DFT results

Sr2TiReO6 [Fm-3m]
functional: DFT (PBEsol)
energy of formation: -2.7 eV/atom

Cd₂MoSiO₆ [Fm-3m, cubic]
functional: DFT-LDA
remark: doubtful: it includes the strain energy of another functional's geometry
energy of formation: -1.9 eV/atom

Mn₂Al₂PbSi [P4mm, tetragonal]
functional: DFT-LDA
energy of formation: 0.0 eV/atom

Ga₈SnGeO₁₆ [P-1, triclinic]
functional: SCAN
remark: doubtful: it includes the strain energy of another functional's geometry
energy of formation: -2.0 eV/atom

YbPbTe₂ [R-3m, rhombohedral]
functional: DFT (PBEsol)
remark: doubtful
energy of formation: -1.0 eV/atom

SrFe2Al2O7 [C2/c]
functional: PBE+U
energy of formation: -2.7 eV/atom

AgNiCu₂ [Cm, monoclinic]
functional: DFT (PBE)
remark: doubtful: it includes the strain energy of another functional's geometry
energy of formation: 0.1 eV/atom

YSc2AlN4 [R3m]
functional: PET-MAD-S 1.6+D3(BJ) (machine-learned potential)
energy of formation: -1.9 eV/atom